formula, system, theory, remark, result
amorphous HfO2 with 6.7 OH per nm², "bis(cyclopentadienyl)dihydridomolybdenum adsorbed, 1.19 nm² cell, gas at 10 Pa", transition-state theory on ωB97M-V//r2SCAN+rVV10, not checked against measurements; one patch of a glass that a learned potential made, "log10 of the fractional coverage of physisorbed or chemisorbed intact molecules in equilibrium with the gas at 250 °C, not counting reactions -0.1"
bare Ru(0001) surface, "reaction [C4H9S]* + AlEt3 → Et* + [C4H9S]AlEt2 (AlEt3 = triethylaluminium) at a full inhibitor layer of butanethiol (bound by BuSH → C4H9S* + ½ H2; 5.7 per nm²), less one molecule per cell,, 1.57 nm² cell, gas at 10 Pa", transition-state theory on optB88-vdW//r2SCAN+rVV10, not checked against measurements; with estimated vibrations, activation energy from the local Arrhenius slope for gaseous product desorption at 250 °C 0.92 eV; log10 k_des (k_des in s⁻¹) for the gaseous product at 250 °C 11.4
clean TiN (100) facet, "reaction MoO2(acac)2 → C10H13MoO6* + H* (by C-H scission, with the H going to the surface's N; MoO2(acac)2 = bis(acetylacetonato)dioxomolybdenum), 1.78 nm² cell", optB88-vdW//r2SCAN+rVV10, r2SCAN+rVV10 missed its lab check on barriers; crowded by its periodic images; the adsorbed molecule has a nearly broken bond, transition-state energy relative to the adsorbed state 1.18 eV
amorphous SiO₂ film surface with an areal OH density of 4.1/nm², "reaction O-H* + Mn(EtCp)2 → O-Mn(EtCp)* + EtCpH (Mn(EtCp)2 = bis(ethylcyclopentadienyl)manganese), 1.45 nm² cell", ωB97M-V//r2SCAN+rVV10, not checked against measurements; one patch of a glass that a learned potential made; the gas's spin state is unsure; the slab has a lower form, "ΔEr for forming the adsorbed products from the non-interacting reactants -1.72 eV; reaction energy to the fully separated products, referenced to the separated reactants -0.42 eV; E(separated products) − E(separated reactants), with the surface annealed -0.76 eV"
bare W(110) surface, "reaction [C4H9S]* + SiH2I2 → I* + [C4H9S]SiH2I* at a full inhibitor layer of butanethiol (bound by BuSH → C4H9S* + ½ H2; 6.1 per nm²), less one molecule per cell,, 1.48 nm² cell, gas at 10 Pa", transition-state theory on optB88-vdW//r2SCAN+rVV10, "not checked against measurements; from a constrained structure, not a true saddle; the reference layer relaxed to a lower form; the top may be a constrained point on the way into the layer; with estimated vibrations", "activation energy for reaction out of the adsorbed state from the Arrhenius equation at 400 °C 0.28 eV; log10 of the first-order rate constant for reaction of the adsorbed species, in s⁻¹, at 400 °C 11.1; log10 of the fraction of impinging molecules that react at 400 °C -2.7"